Computed values

We ran PBEsol on a sheet of Sc₂PCl₂I (-3% in-plane biaxial strain) and found that its ionization potential is 4.46 eV. We ran PBE on cubic AlPtW₆ (Pm3̄) and found that its crystal density is 17.38 g/cc, its mean nearest-neighbor separation is 2.559 Å, its cell length a is 5.021 Å and its ⟨d⟩ from the W site to its 14 NNs is 2.918 Å. When double perovskite MoZnBa₂O₆ (at 4 GPa) is calculated with r2SCAN, the calculated minimum direct energy gap is 2.695 eV. When bcc iron (Im3̄m) ((001) plane strained biaxially by +1.5%) is calculated with r2SCAN, the density of electronic states g(E) within roughly 0.2 eV on either side of the Fermi level is 0.733 states/eV per atom, the avg. Fermi velocity vF is 4.387 10⁵ m/s, the degree of spin polarisation around EF is -67.07 % and the largest on-site spin moment is 2.674 μ_B. As measured, unstrained Fe (bcc, Im-3m) has an ordered moment of 2.22 μB (for Fe, polarised neutron diffraction).